Computed values

- SrZnIrO5 (space group C2/c): r²SCAN electrons per atom (filled shells, Zn 3d) 9.9, band centre from the valence band top (filled shells, Zn 3d) -5.11 eV, electrons per atom (filled shells, Ir 5d) 6.0, band centre from the valence band top (filled shells, Ir 5d) -5.00 eV, electrons per atom (filled shells, O 2p) 5.0, band centre from the valence band top (filled shells, O 2p) -3.10 eV